DFT results

According to TPSS, Mg6As2PBr3 (space group R32) has an electron effective mass of 0.23 m₀.

According to PBE+D3(BJ), a nanosheet of Sn<sub>3</sub>SSe<sub>5</sub> (space group Cm) (1-layer) (remark: doubtful) has an electron effective mass of 0.33 m₀.

At the WC level, ScInGa<sub>2</sub>O<sub>6</sub> (space group R3) shows an electron effective mass of 0.29 m₀.

At the PBE+D3(BJ) level, Ga4TeSSe2 (space group P3m1) shows an electron effective mass of 0.12 m₀.

At the r2SCAN+D3(BJ) level, Zn<sub>2</sub>ScGa<sub>3</sub>O<sub>8</sub> (space group R-3m) shows an electron effective mass of 0.29 m₀.

According to GGA-PBEsol, TiSiO<sub>4</sub> (space group Cmmm) has an electron effective mass of 0.82 m₀.

According to r²SCAN, Na<sub>4</sub>MoWO<sub>8</sub> (space group F-43m) (remark: doubtful) has an electron effective mass of 7.53 m₀.

According to GGA-PBEsol, Li<sub>4</sub>Ag<sub>4</sub>SO<sub>3</sub> (space group Imm2) has an electron effective mass of 0.50 m₀.

At the GGA-PBEsol level, Ga<sub>2</sub>Al<sub>4</sub>As<sub>3</sub>Sb<sub>3</sub> (space group Pm) shows an electron effective mass of 0.06 m₀.

According to GLLB-SC, a nanosheet of rhombohedral Bi<sub>2</sub>Se<sub>3</sub> (3-layer-thick film) has an electron effective mass of 0.13 m₀.

At the GGA-PBE level, MgCdZn<sub>2</sub>O<sub>4</sub> (space group Cm) shows an electron effective mass of 0.17 m₀.

At the DFT-LDA level, Na<sub>3</sub>Ba<sub>3</sub>BiP<sub>2</sub> (space group P-6) shows an electron effective mass of 0.22 m₀.

According to GGA-PBEsol, Cu<sub>2</sub>InScO<sub>4</sub> (space group P-3m1) has an electron effective mass of 0.49 m₀.

At the GLLB-SC level, a nanosheet of SbGaSe<sub>2</sub>Te (remark: doubtful: the gap is so narrow that the bands may be inverted) shows an electron effective mass of 0.27 m₀.

At the rev-vdW-DF2 level, W2Se3Te (space group C2/m) (remark: doubtful) shows an electron effective mass of 0.50 m₀.

At the GGA-PBE level, Cs<sub>4</sub>Ag<sub>3</sub>AuO<sub>4</sub> (space group Fmm2) shows an electron effective mass of 0.37 m₀.

According to r2SCAN+D3(BJ), a nanosheet of rhombohedral InSe (2-layer-thick film) has an electron effective mass of 0.17 m₀.

According to r2SCAN+D4, a nanosheet of BiSbTe<sub>3</sub> (space group Cm) (1-layer) has an electron effective mass of 0.11 m₀.

According to MS2, Y<sub>3</sub>LuN<sub>4</sub> (space group Pm-3m) has an electron effective mass of 0.18 m₀.

According to r2SCAN+D3(BJ), CdI2-type HfS<sub>2</sub> has an electron effective mass of 0.61 m₀.

According to r²SCAN, ScInO3 (space group R3c) has an electron effective mass of 0.40 m₀.

At the r²SCAN level, MoSeTe (space group P6<sub>3</sub>mc) shows an electron effective mass of 0.48 m₀.

At the r2SCAN+D3(BJ) level, a nanosheet of HfTiS<sub>4</sub> (space group C2/c) (2-layer-thick film) (remark: doubtful) shows an electron effective mass of 0.58 m₀.

At the PBE+D3 level, Al3PAs2 (space group I-4m2) (remark: doubtful) shows an electron effective mass of 0.33 m₀.

At the DFT-LDA level, Mg3Cd3Te5S (space group P31m) shows an electron effective mass of 0.11 m₀.

At the DFT-LDA level, MgCdZn<sub>6</sub>O<sub>8</sub> (space group Cm) shows an electron effective mass of 0.14 m₀.

At the mBJ level, CsRbSnI<sub>6</sub> (space group F-43m) shows an electron effective mass of 0.25 m₀.

At the PBE+D3(BJ) level, Bi<sub>4</sub>Sb<sub>4</sub>Se<sub>5</sub>STe<sub>6</sub> (space group Pm) (remark: doubtful: the gap is so narrow that the bands may be inverted) shows an electron effective mass of 0.19 m₀.

According to GGA-PBEsol, MgZnLa<sub>4</sub>O<sub>8</sub> (space group Cmmm) has an electron effective mass of 0.55 m₀.

According to GGA-PBEsol, InAlO3 (space group R3c) has an electron effective mass of 0.29 m₀.

According to PBE+SOC, InGa<sub>5</sub>P<sub>3</sub>Sb<sub>2</sub>As (space group Pm) has an electron effective mass of 0.05 m₀.

According to GGA-PBE, Sc<sub>3</sub>InO<sub>6</sub> (space group R3) has an electron effective mass of 0.59 m₀.